DFT (r2SCAN) predicts that rhombohedral Ba2RuO3(BO3) (R-3m) (remark: the magnetic order is undecided) has a net spin moment of 0.00 Bohr magnetons per atom.
r2SCAN+U gives LaCdFe2O6 (Pmc21) a computed E_g of 0.00 eV.
PBEsol+U+V gives rhombohedral La2MnVO6 (R-3) (element: Mn) an average U value from linear response theory of 7.52 eV, a metal–ligand Hubbard ⟨V⟩ (LR) of 0.94 eV and a fraction of d character at the top of the valence band in PBEsol+U+V of 33 %.
DFT (r2SCAN) predicts that orthorhombic Li2BeF4 (Cmcm) has a heat of formation of -3.26 eV per atom. As measured, Li2BeF4 (R-3) has a formation enthalpy of -3.367 eV/atom (298 K).